Computed values

[r²SCAN] BaCaBiAsO₆ (R3, No. 146), cell parameters taken from BaCaBiSbO₆ (remark: without LO-TO splitting): highest phonon wavenumber at q = 0 (without LO–TO splitting) = 622 cm⁻¹
[r2SCAN+rVV10] L12 TiAl3 (Pm-3m): DOS near EF (about ±0.2 eV) = 0.556 states/eV per atom, average Fermi velocity = 5.297 10⁵ m/s, isotropically averaged Drude plasma energy = 6.060 eV, product of resistivity and electron mean free path, averaged over directions = 9.308 10⁻¹⁶ Ω m²
[HISS] Ba2Ga3Si (P6/mmm), -2% biaxial strain in the (11-20) plane: DOS near EF (about ±0.4 eV) = 0.347 states/eV per atom, ΔE vs. the undeformed cell = 8.546 meV atom⁻¹, half-trace of the in-plane stress tensor (compression negative) = -2.513 GPa
[r²SCAN] B₄PBiSb₂ (R3m, No. 160): ΔEf = 0.37 eV per atom